Relaxed structures from a DFT study of these cases:
- a Ga dangling bond (backed by three N) with added F near the interface of HfO2 on GaN(0001)
- a Ga dangling bond (backed by three N) near the interface of HfO2 on GaN(0001)

They can include metastable forms and reference structures, such as a clean host or a free molecule. Learned potentials proposed many of the starting structures, and made any amorphous part.

A periodic cell (FGa75H4Hf36N75O73, charge +4, net moment 1 μB), relaxed in r2SCAN:
264
Lattice="11.4785 0 0 -0.4415 11.47 0 0.3635 -0.1144 23.3649" pbc="T T T"
N 8.9 2.638 0.019
N 10.302 7.933 0.02
N 6.73 0.43 0.06
N 0.662 1.589 0.098
N 5.791 3.4 0.094
N 4.917 6.401 0.13
N 1.031 10.275 0.077
Ga 10.779 2.91 0.227
N 2.646 3.989 0.155
N 8.027 5.628 0.167
N 1.938 7.128 0.176
N 7.045 8.641 0.189
N 4.208 9.375 0.184
N 3.68 1.006 0.3
N 9.36 10.976 0.282
Ga 9.789 6.225 0.705
Ga 0.597 8.464 0.687
Ga 8.85 9.122 0.682
Ga 2.832 10.615 0.728
Ga 8.488 0.869 0.751
Ga 7.545 3.808 0.782
Ga 4.426 4.594 0.769
N 11.084 4.756 0.756
Ga 1.466 5.36 0.792
Ga 5.877 10.09 0.823
Ga 5.41 1.642 0.85
Ga 2.296 2.231 0.898
Ga 6.657 6.88 0.942
Ga 3.634 7.668 0.927
Ga -0.302 11.394 0.935
N 8.431 0.721 2.718
Ga 11.152 5.126 2.711
N 9.687 6.288 2.702
N 0.539 8.386 2.704
N 8.889 9.189 2.695
N 2.758 10.685 2.737
N 5.399 1.551 2.788
N 2.292 2.265 2.832
N 7.591 3.838 2.755
N 4.461 4.588 2.758
N 1.524 5.422 2.781
N 6.685 6.858 2.846
N 3.637 7.663 2.847
N 5.841 9.964 2.777
N -0.346 11.343 2.835
N 10.6 2.641 2.958
Ga 6.689 0.238 3.423
Ga 3.652 0.979 3.412
Ga 5.792 3.347 3.403
Ga 2.712 4.07 3.436
Ga 8.044 5.61 3.437
Ga 4.915 6.352 3.448
Ga 1.871 7.176 3.434
Ga 10.229 7.991 3.382
Ga 7.154 8.673 3.4
Ga 4.09 9.447 3.415
Ga 1.029 10.108 3.415
Ga 9.315 10.931 3.401
Ga 0.671 1.541 3.506
Ga 8.684 2.438 3.463
N 10.794 3.616 3.766
N 6.702 0.226 5.367
N 3.618 0.994 5.361
N 0.548 1.702 5.42
N 8.847 2.493 5.401
N 5.821 3.307 5.356
N 2.706 4.057 5.39
N 8.041 5.585 5.389
N 4.922 6.355 5.393
N 1.838 7.139 5.394
N 10.236 7.914 5.361
N 7.15 8.648 5.366
N 4.065 9.421 5.371
N 0.976 10.148 5.376
N 9.34 10.939 5.362
F 11.149 4.992 5.769
Ga 5.388 1.504 5.988
Ga 2.306 2.256 6.029
Ga 10.627 2.864 6.005
Ga 7.569 3.808 6.041
Ga 4.511 4.569 6.012
Ga 6.674 6.885 6.028
Ga 3.624 7.661 6.03
Ga 8.887 9.183 6.046
Ga 5.822 9.914 6.023
Ga 2.739 10.678 6.013
Ga 11.11 11.383 6.04
Ga 8.442 0.693 6.054
Ga 1.604 5.413 6.129
Ga 9.642 6.285 6.127
Ga 0.512 8.393 6.059
N 5.395 1.486 7.922
N 4.496 4.569 7.945
N 11.535 -0.03 7.978
N 8.472 0.707 7.988
N 2.288 2.263 7.955
N 10.677 3.041 7.952
N 7.589 3.796 7.974
N 1.407 5.335 8.026
N 9.764 6.116 8.02
N 6.682 6.873 7.981
N 3.586 7.623 7.982
N 0.486 8.373 8.005
N 8.894 9.151 8.003
N 5.814 9.901 7.969
N 2.721 10.666 7.953
Ga 3.63 0.985 8.55
Ga 6.696 0.203 8.611
Ga 0.54 1.74 8.612
Ga 8.894 2.491 8.592
Ga 5.804 3.266 8.553
Ga 2.755 4.03 8.591
Ga 11.095 4.84 8.633
Ga 7.982 5.589 8.629
Ga 4.913 6.353 8.618
Ga 4.053 9.405 8.617
Ga 0.949 10.175 8.589
Ga 1.831 7.136 8.661
Ga 10.198 7.897 8.706
Ga 7.129 8.654 8.677
Ga 9.352 10.918 8.682
N 3.646 0.987 10.464
N 5.801 3.251 10.473
N 2.777 4.023 10.511
N 0.932 10.178 10.513
N 6.705 0.185 10.553
N 0.564 1.753 10.588
N 8.897 2.462 10.554
N 11.093 4.844 10.641
N 7.96 5.569 10.559
N 4.882 6.349 10.575
N 1.796 7.104 10.627
N 7.114 8.657 10.637
N 4.029 9.399 10.568
N 9.37 10.916 10.64
N 10.178 7.864 10.653
Ga 7.544 3.756 11.045
Ga 5.398 1.482 11.144
Ga 2.382 2.248 11.128
Ga 10.668 3.02 11.078
Ga 4.535 4.535 11.149
Ga 1.46 5.256 11.14
Ga 0.463 8.436 11.148
Ga 2.704 10.699 11.079
Ga 8.438 0.654 11.207
Ga 6.658 6.872 11.193
Ga 3.571 7.639 11.211
Ga 11.576 -0.046 11.261
Ga 9.68 6.097 11.318
Ga 5.764 9.93 11.288
Ga 8.873 9.146 11.4
O 5.384 1.314 12.943
O 10.589 2.809 12.934
O 7.496 3.588 12.898
O 2.064 5.217 12.939
H 8.865 9.232 12.949
O 2.49 11.011 12.858
O 2.542 2.356 13.023
O 4.847 4.328 12.998
O 6.346 6.826 13.047
O 0.639 8.608 13.015
O 0.327 0.03 13.137
O 9.121 6.18 13.076
O 3.423 7.792 13.103
O 8.302 0.601 13.151
O 5.585 9.914 13.154
Hf 0.686 1.882 13.932
Hf 8.832 2.452 13.915
Hf 1.55 7.004 13.866
Hf 3.965 0.783 14.113
Hf 6.615 5.014 14.143
Hf 5.189 8.117 14.161
Hf 3.308 4.254 14.334
Hf 1.246 10.154 14.338
O 11.41 5.961 14.619
O 4.737 5.948 14.668
Hf 6.959 11.074 14.741
O 6.906 9.002 14.939
O 8.744 4.139 15.027
Hf 9.423 6.228 15.005
O 1.448 3.377 15.098
O 3.114 10.41 15.135
O 1.881 0.801 15.18
O 10.469 1.848 15.354
O 4.018 2.489 15.397
O 2.415 5.861 15.396
O 5.595 0.389 15.536
O 1.48 8.234 15.475
O 7.796 1.714 15.62
O 7.415 6.378 15.643
O 6.026 4.077 15.806
O -0.103 10.16 15.824
O 8.619 10.705 15.916
O 4.337 8.333 16.078
Hf 0.664 4.878 16.249
O 9.712 7.937 16.24
Hf 10.735 0.178 16.676
Hf 6.005 2.198 16.729
Hf 7.823 8.746 16.678
O 9.944 5.235 16.755
Hf 4.234 10.356 16.807
Hf 2.548 2.077 16.879
Hf 9.275 3.098 16.903
Hf 2.95 7.119 16.955
O 6.304 10.193 17.058
O 2.409 4.157 17.208
O 4.553 5.804 17.221
Hf 0.026 8.585 17.187
Hf 6.601 5.465 17.447
O 0.712 6.521 17.443
O 7.478 3.448 17.649
O 11.286 3.609 17.567
O 3.549 0.403 17.662
O 0.89 1.268 17.672
O 2.075 8.878 17.846
O 9.797 1.428 18.032
O 6.806 7.517 17.975
O 4.251 2.695 18.171
O 10.693 10.237 18.204
O 6.132 0.909 18.357
O 8.25 9.539 18.64
Hf 10.366 5.647 18.707
O 8.398 5.834 18.709
Hf 3.63 4.636 18.772
O 4.499 9.804 18.794
O 2.981 6.626 19.035
O 10.563 7.644 19.057
Hf 6.443 10.543 19.119
Hf 11.51 2.344 19.197
O 5.699 4.803 19.225
O 1.767 3.424 19.522
Hf 4.322 0.994 19.618
O 9.973 3.748 19.551
Hf 2.915 8.925 19.676
Hf 7.926 7.569 19.754
Hf 9.682 10.519 19.927
O 8.368 0.173 20.392
O 11.404 0.681 20.388
O 2.497 10.745 20.35
O 6.52 8.942 20.462
O 5.74 -0.025 20.726
O 5.415 2.428 20.762
O 1.447 7.978 20.838
O 9.122 8.759 20.948
O 3.75 4.709 20.958
O 9.904 5.98 20.968
O 4.085 7.945 21.044
O 2.77 1.601 21.06
O 7.754 3.377 21.133
Hf 5.94 4.367 21.132
O 6.854 6.414 21.148
O 11.247 9.878 21.13
Hf 10.926 7.832 21.212
Hf 7.056 1.29 21.461
Hf 1.985 3.46 21.545
Hf 9.615 4.04 21.465
O 1.151 5.337 21.452
Hf 2.682 6.513 21.494
Hf 1.498 -0.054 21.554
O 11.395 3.063 21.565
Hf 5.808 8.041 22.05
H 4.026 1.013 22.65
H 8.135 5.808 22.579
H 9.812 10.877 22.633

A periodic cell (FGa75H4Hf36N75O73, charge +4, net moment 1 μB), relaxed in r2SCAN:
264
Lattice="11.4785 0 0 -0.4415 11.47 0 0.3635 -0.1144 23.3649" pbc="T T T"
N 8.906 2.654 0.05
N 10.288 7.959 0.026
N 6.744 0.438 0.082
N 0.671 1.578 0.085
N 5.785 3.405 0.12
N 4.914 6.404 0.14
N 1.034 10.274 0.081
Ga 10.791 2.918 0.197
N 2.636 3.98 0.18
N 7.997 5.643 0.172
N 1.939 7.129 0.156
N 7.04 8.651 0.195
N 4.214 9.379 0.206
N 3.692 1.001 0.303
N 9.362 10.995 0.304
N 11.052 4.789 0.728
Ga 1.438 5.37 0.733
Ga 9.758 6.249 0.658
Ga 0.605 8.456 0.66
Ga 8.841 9.141 0.678
Ga 2.836 10.61 0.717
Ga 8.498 0.896 0.755
Ga 5.416 1.646 0.85
Ga 7.54 3.821 0.772
Ga 4.411 4.604 0.761
Ga 5.879 10.097 0.819
Ga 2.303 2.22 0.887
Ga 6.639 6.896 0.942
Ga 3.621 7.665 0.909
Ga -0.29 11.389 0.937
N 10.86 2.56 2.613
N 8.492 0.795 2.748
Ga 11.098 5.18 2.652
N 9.644 6.316 2.694
N 0.536 8.36 2.694
N 8.885 9.214 2.701
N 2.767 10.678 2.738
N 5.42 1.557 2.795
N 2.315 2.242 2.833
N 7.569 3.872 2.762
N 4.439 4.598 2.76
N 1.464 5.379 2.799
N 6.664 6.88 2.849
N 3.618 7.655 2.841
N 5.855 9.982 2.782
N -0.323 11.304 2.845
Ga 6.71 0.245 3.426
Ga 3.688 0.958 3.414
Ga 5.756 3.364 3.405
N 10.657 3.428 3.396
Ga 2.701 4.059 3.432
Ga 8.012 5.647 3.442
Ga 4.901 6.36 3.449
Ga 1.859 7.147 3.428
Ga 10.224 8.007 3.374
Ga 7.156 8.685 3.403
Ga 4.098 9.437 3.407
Ga 1.053 10.062 3.411
Ga 9.334 10.939 3.417
Ga 0.787 1.423 3.565
Ga 8.541 2.481 3.558
N 6.724 0.238 5.367
N 3.627 0.991 5.361
N 0.546 1.722 5.421
N 8.882 2.525 5.424
N 5.833 3.309 5.356
N 2.716 4.048 5.385
N 8.041 5.593 5.388
N 4.926 6.354 5.393
N 1.836 7.124 5.388
N 10.246 7.905 5.353
N 7.159 8.652 5.365
N 4.075 9.415 5.365
N 0.987 10.146 5.373
N 9.354 10.942 5.37
F 11.122 4.844 5.617
Ga 5.398 1.507 5.994
Ga 2.329 2.258 6.045
Ga 4.517 4.572 6.02
Ga 6.673 6.895 6.036
Ga 3.627 7.656 6.034
Ga 8.896 9.176 6.048
Ga 5.83 9.917 6.022
Ga 2.753 10.671 6.018
Ga 8.458 0.686 6.071
Ga 10.644 2.845 6.092
Ga 7.564 3.834 6.068
Ga 1.601 5.396 6.116
Ga 9.654 6.272 6.112
Ga 0.521 8.386 6.059
Ga 11.122 11.372 6.055
N 5.408 1.485 7.918
N 4.504 4.564 7.946
N 11.552 -0.033 7.978
N 8.488 0.71 7.991
N 2.299 2.257 7.959
N 10.69 3.031 7.994
N 7.6 3.796 7.98
N 1.407 5.325 8.005
N 9.79 6.102 7.998
N 6.693 6.87 7.981
N 3.596 7.617 7.98
N 0.501 8.371 7.996
N 8.909 9.149 7.993
N 5.826 9.901 7.959
N 2.736 10.663 7.952
Ga 6.705 0.2 8.616
Ga 3.647 0.979 8.56
Ga 0.561 1.726 8.642
Ga 8.896 2.49 8.623
Ga 5.812 3.262 8.566
Ga 2.762 4.027 8.6
Ga 8 5.591 8.631
Ga 4.922 6.347 8.633
Ga 4.068 9.4 8.621
Ga 0.967 10.169 8.596
Ga 11.114 4.838 8.658
Ga 1.842 7.129 8.661
Ga 10.215 7.895 8.697
Ga 7.142 8.655 8.673
Ga 9.368 10.912 8.688
N 6.72 0.183 10.542
N 3.666 0.983 10.466
N 5.82 3.243 10.472
N 2.783 4.016 10.512
N 7.988 5.571 10.549
N 0.948 10.176 10.512
N 0.575 1.747 10.592
N 8.908 2.467 10.566
N 11.12 4.843 10.645
N 4.894 6.338 10.585
N 1.811 7.1 10.617
N 10.196 7.868 10.632
N 7.132 8.659 10.616
N 4.049 9.395 10.563
N 9.388 10.914 10.633
Ga 2.395 2.238 11.141
Ga 10.684 3.019 11.091
Ga 7.554 3.767 11.064
Ga 2.724 10.693 11.085
Ga 8.453 0.65 11.202
Ga 5.418 1.477 11.161
Ga 4.544 4.515 11.167
Ga 1.489 5.258 11.169
Ga 6.682 6.876 11.183
Ga 3.583 7.64 11.221
Ga 0.479 8.433 11.151
Ga 11.591 -0.05 11.275
Ga 9.71 6.103 11.31
Ga 5.784 9.926 11.294
Ga 8.886 9.141 11.392
O 10.597 2.81 12.936
O 7.499 3.631 12.911
H 8.864 9.239 12.939
O 2.491 11.001 12.855
O 5.421 1.251 12.954
O 2.536 2.313 13.013
O 4.837 4.202 12.98
O 2.108 5.25 12.96
O 6.414 6.844 13.014
O 0.626 8.609 13.012
O 0.33 0.041 13.139
O 8.313 0.598 13.118
O 9.207 6.225 13.06
O 3.395 7.85 13.095
O 5.647 9.913 13.145
Hf 0.701 1.901 13.945
Hf 8.819 2.458 13.902
Hf 1.534 7.019 13.895
Hf 3.956 0.786 14.11
Hf 6.491 5.059 14.124
Hf 5.136 7.986 14.203
Hf 1.236 10.166 14.34
Hf 3.394 4.341 14.383
O 11.414 5.959 14.635
Hf 6.887 11.024 14.626
O 4.723 6.008 14.651
O 8.823 4.126 15.027
Hf 9.405 6.213 14.993
O 6.824 8.966 14.965
O 1.482 3.398 15.097
O 3.105 10.416 15.128
O 1.888 0.803 15.176
O 10.459 1.832 15.347
O 4.037 2.477 15.413
O 2.402 5.906 15.437
O 5.598 0.361 15.523
O 1.439 8.263 15.49
O 7.77 1.736 15.583
O 7.409 6.348 15.634
O 5.968 4.093 15.823
O -0.13 10.181 15.814
O 8.565 10.693 15.869
O 4.281 8.332 16.132
O 9.697 7.939 16.23
Hf 0.669 4.885 16.251
Hf 10.663 0.169 16.648
Hf 6.028 2.191 16.691
Hf 7.81 8.768 16.66
O 9.932 5.257 16.776
Hf 4.223 10.346 16.801
Hf 2.546 2.08 16.87
Hf 9.278 3.116 16.877
Hf 2.94 7.104 17.017
O 6.274 10.171 17.096
O 2.418 4.171 17.218
Hf 0.002 8.598 17.169
Hf 6.582 5.467 17.445
O 4.534 5.827 17.356
O 11.281 3.589 17.526
O 0.686 6.523 17.477
O 7.479 3.458 17.621
O 3.538 0.396 17.651
O 0.883 1.261 17.651
O 2.044 8.859 17.883
O 9.778 1.426 18.024
O 6.816 7.516 17.961
O 4.204 2.675 18.219
O 10.675 10.243 18.195
O 6.125 0.928 18.358
O 8.239 9.554 18.639
Hf 10.353 5.667 18.702
O 8.378 5.82 18.744
Hf 3.647 4.613 18.787
O 4.463 9.846 18.819
O 2.921 6.604 19.149
O 10.483 7.662 19.069
Hf 6.429 10.553 19.117
Hf 11.505 2.333 19.153
O 5.724 4.747 19.24
O 1.726 3.443 19.534
O 9.992 3.761 19.542
Hf 4.317 0.986 19.597
Hf 7.927 7.585 19.728
Hf 2.886 8.967 19.697
Hf 9.667 10.536 19.916
O 8.363 0.185 20.39
O 11.393 0.7 20.382
O 6.5 8.94 20.443
O 2.459 10.772 20.35
O 5.736 -0.026 20.738
O 5.415 2.419 20.786
O 1.395 7.994 20.834
O 3.75 4.691 20.973
O 9.919 5.985 21.003
O 9.089 8.791 20.961
O 2.776 1.607 21.063
Hf 5.946 4.355 21.131
O 6.844 6.425 21.147
O 4.049 8.008 21.097
O 7.762 3.369 21.154
Hf 10.889 7.864 21.212
O 11.216 9.91 21.153
Hf 9.624 4.046 21.445
Hf 2.663 6.508 21.391
Hf 7.05 1.286 21.459
Hf 1.987 3.45 21.538
Hf 1.472 -0.023 21.555
O 11.389 3.061 21.588
O 1.154 5.319 21.553
Hf 5.804 8.04 22.03
H 8.096 5.802 22.58
H 4.041 1.007 22.651
H 9.813 10.895 22.654

A periodic cell (FGa75H4Hf36N75O73, charge +3, net moment 2 μB), relaxed in r2SCAN:
264
Lattice="11.4785 0 0 -0.4415 11.47 0 0.3635 -0.1144 23.3649" pbc="T T T"
N 8.899 2.637 0.039
N 10.297 7.934 0.028
N 6.729 0.427 0.067
N 0.658 1.587 0.111
N 5.791 3.399 0.106
N 4.921 6.398 0.136
N 1.029 10.277 0.078
Ga 10.776 2.913 0.236
N 2.645 3.982 0.166
N 8.025 5.629 0.175
N 1.942 7.131 0.153
N 7.041 8.641 0.192
N 4.209 9.377 0.195
N 3.68 1.006 0.302
N 9.359 10.975 0.287
Ga 9.79 6.222 0.705
Ga 0.605 8.458 0.671
Ga 8.846 9.121 0.683
Ga 2.832 10.614 0.723
Ga 8.487 0.868 0.752
Ga 7.545 3.808 0.787
Ga 4.422 4.595 0.769
N 11.084 4.757 0.767
Ga 1.465 5.371 0.768
Ga 5.876 10.087 0.824
Ga 5.41 1.641 0.853
Ga 2.296 2.23 0.902
Ga 6.655 6.88 0.942
Ga 3.627 7.665 0.914
Ga -0.303 11.389 0.94
N 8.435 0.721 2.72
Ga 11.162 5.128 2.711
N 9.692 6.288 2.706
N 0.545 8.386 2.698
N 8.892 9.189 2.697
N 2.762 10.686 2.736
N 5.403 1.551 2.791
N 2.297 2.264 2.836
N 7.595 3.84 2.76
N 4.466 4.588 2.76
N 1.532 5.425 2.774
N 6.69 6.858 2.847
N 3.642 7.663 2.84
N 5.847 9.964 2.781
N -0.343 11.342 2.839
N 10.606 2.643 2.965
Ga 6.694 0.239 3.422
Ga 3.657 0.978 3.412
Ga 5.796 3.348 3.403
Ga 2.716 4.073 3.431
Ga 8.049 5.612 3.437
Ga 4.918 6.353 3.444
Ga 1.878 7.176 3.428
Ga 10.237 7.992 3.377
Ga 7.159 8.672 3.399
Ga 4.094 9.445 3.408
Ga 1.035 10.106 3.411
Ga 9.319 10.931 3.401
Ga 0.677 1.54 3.506
Ga 8.69 2.439 3.46
N 10.805 3.62 3.771
N 6.711 0.228 5.365
N 3.626 0.994 5.36
N 0.556 1.702 5.42
N 8.856 2.494 5.397
N 5.829 3.308 5.354
N 2.715 4.058 5.387
N 8.05 5.587 5.389
N 4.93 6.355 5.391
N 1.849 7.14 5.39
N 10.246 7.916 5.356
N 7.158 8.647 5.364
N 4.073 9.42 5.366
N 0.986 10.148 5.372
N 9.348 10.941 5.359
F 11.162 5 5.764
Ga 5.396 1.506 5.985
Ga 2.316 2.257 6.028
Ga 10.636 2.866 6.001
Ga 7.578 3.809 6.038
Ga 4.519 4.569 6.013
Ga 6.681 6.884 6.028
Ga 3.634 7.662 6.03
Ga 8.897 9.184 6.04
Ga 5.83 9.915 6.017
Ga 2.749 10.678 6.011
Ga 11.119 11.382 6.036
Ga 8.451 0.695 6.051
Ga 1.616 5.415 6.127
Ga 9.654 6.287 6.123
Ga 0.523 8.393 6.055
N 5.406 1.486 7.915
N 10.69 3.045 7.945
N 4.508 4.567 7.945
N 2.735 10.667 7.95
N 11.549 -0.03 7.97
N 8.485 0.711 7.983
N 2.301 2.264 7.952
N 7.601 3.798 7.966
N 1.423 5.336 8.021
N 9.78 6.118 8.015
N 6.692 6.871 7.978
N 3.6 7.622 7.981
N 0.501 8.375 7.999
N 8.907 9.153 7.991
N 5.825 9.902 7.959
Ga 6.707 0.204 8.605
Ga 3.644 0.985 8.551
Ga 0.551 1.74 8.607
Ga 8.906 2.496 8.59
Ga 5.819 3.264 8.552
Ga 2.766 4.03 8.595
Ga 11.114 4.842 8.634
Ga 7.998 5.59 8.624
Ga 4.923 6.349 8.626
Ga 4.068 9.405 8.616
Ga 0.963 10.176 8.588
Ga 1.845 7.137 8.663
Ga 10.213 7.902 8.698
Ga 7.142 8.656 8.666
Ga 9.366 10.919 8.674
N 6.719 0.185 10.538
N 3.664 0.986 10.462
N 8.911 2.47 10.548
N 5.821 3.244 10.464
N 2.785 4.019 10.512
N 7.986 5.572 10.548
N 0.947 10.18 10.509
N 0.572 1.752 10.572
N 11.12 4.846 10.636
N 4.894 6.341 10.584
N 1.811 7.107 10.624
N 10.195 7.875 10.637
N 7.131 8.661 10.614
N 4.048 9.399 10.563
N 9.386 10.917 10.626
Ga 2.39 2.24 11.128
Ga 10.683 3.022 11.076
Ga 7.557 3.766 11.052
Ga 0.478 8.44 11.149
Ga 2.722 10.697 11.08
Ga 8.454 0.657 11.186
Ga 5.416 1.479 11.152
Ga 4.546 4.515 11.159
Ga 1.487 5.26 11.159
Ga 6.682 6.877 11.179
Ga 3.584 7.643 11.219
Ga 11.589 -0.042 11.26
Ga 9.71 6.104 11.302
Ga 5.785 9.929 11.289
Ga 8.884 9.148 11.388
O 5.415 1.252 12.948
O 10.595 2.807 12.926
O 7.5 3.629 12.903
H 8.857 9.249 12.937
O 2.493 10.996 12.854
O 2.531 2.312 13.006
O 4.836 4.201 12.976
O 2.105 5.249 12.957
O 6.415 6.843 13.014
O 0.625 8.611 13.014
O 0.331 0.043 13.13
O 8.311 0.599 13.111
O 9.211 6.224 13.057
O 3.396 7.85 13.097
O 5.651 9.912 13.144
Hf 0.7 1.901 13.938
Hf 8.818 2.457 13.895
Hf 1.534 7.017 13.892
Hf 3.954 0.784 14.107
Hf 6.49 5.055 14.12
Hf 5.138 7.984 14.202
Hf 1.235 10.166 14.339
Hf 3.39 4.34 14.374
O 4.723 6.005 14.647
O 11.414 5.959 14.635
Hf 6.89 11.023 14.62
O 8.821 4.124 15.023
Hf 9.403 6.212 14.991
O 6.824 8.965 14.967
O 1.479 3.395 15.096
O 3.102 10.416 15.132
O 1.884 0.803 15.172
O 10.457 1.833 15.344
O 4.033 2.475 15.41
O 2.402 5.901 15.434
O 5.598 0.357 15.52
O 1.439 8.26 15.487
O 7.767 1.733 15.576
O 7.407 6.344 15.633
O 5.97 4.087 15.819
O -0.131 10.179 15.814
O 8.564 10.692 15.868
O 4.28 8.33 16.131
O 9.695 7.938 16.228
Hf 0.666 4.882 16.252
Hf 10.664 0.169 16.649
Hf 6.025 2.186 16.69
Hf 7.806 8.764 16.665
O 9.934 5.255 16.773
Hf 4.223 10.345 16.805
Hf 2.543 2.08 16.871
Hf 9.278 3.114 16.875
Hf 2.938 7.099 17.016
O 6.273 10.165 17.1
O 2.411 4.168 17.224
Hf 0.001 8.593 17.171
Hf 6.578 5.46 17.446
O 4.533 5.817 17.351
O 11.276 3.594 17.538
O 0.691 6.521 17.468
O 0.877 1.263 17.649
O 7.478 3.451 17.618
O 3.533 0.395 17.652
O 2.04 8.858 17.881
O 9.774 1.425 18.018
O 6.814 7.508 17.963
O 4.203 2.675 18.215
O 10.67 10.24 18.194
O 6.118 0.92 18.352
O 8.237 9.546 18.642
Hf 10.351 5.654 18.709
O 8.378 5.813 18.735
Hf 3.643 4.614 18.795
O 4.46 9.836 18.818
O 2.922 6.606 19.136
O 10.498 7.651 19.064
Hf 6.425 10.544 19.123
Hf 11.504 2.331 19.164
O 5.721 4.745 19.244
O 1.726 3.429 19.54
Hf 4.311 0.987 19.603
O 9.989 3.751 19.554
Hf 7.924 7.572 19.736
Hf 2.884 8.954 19.699
Hf 9.666 10.524 19.92
O 8.359 0.175 20.391
O 11.387 0.691 20.384
O 6.5 8.931 20.447
O 2.458 10.765 20.353
O 5.731 -0.028 20.733
O 5.407 2.416 20.785
O 1.401 7.992 20.843
O 3.746 4.694 20.973
O 9.906 5.978 20.991
O 9.094 8.774 20.959
O 2.762 1.603 21.07
O 7.757 3.363 21.144
Hf 5.942 4.352 21.143
O 6.844 6.416 21.146
O 4.055 7.99 21.084
O 11.218 9.896 21.146
Hf 10.894 7.845 21.22
Hf 2.662 6.504 21.418
Hf 7.046 1.284 21.465
Hf 9.618 4.035 21.462
O 1.139 5.324 21.512
Hf 1.471 -0.034 21.562
O 11.384 3.055 21.599
Hf 1.97 3.451 21.554
Hf 5.803 8.034 22.041
H 8.138 5.803 22.584
H 9.813 10.868 22.638
H 4.025 1.016 22.652
